First-principles data

r²SCAN+rVV10 gives Hf₂MnK₂Se₆ [C2/m] a spacing between the uppermost valence band and the next one of like spin of 0.05 eV.
r²SCAN+U gives USrLiBr₆ [P3̄1c] a spacing between the uppermost valence band and the next one of like spin of 0.00 eV and a depth of the opposite-spin valence-band top below the VBM of 2.31 eV.
r²SCAN+U predicts that FeK₂O₄ [Pnma] has a spacing between the uppermost valence band and the next one of like spin of 0.00 eV.
r2SCAN gives Gd₂CaS₂F₄ [I4/mmm] a spacing between the uppermost valence band and the next one of like spin of 0.00 eV.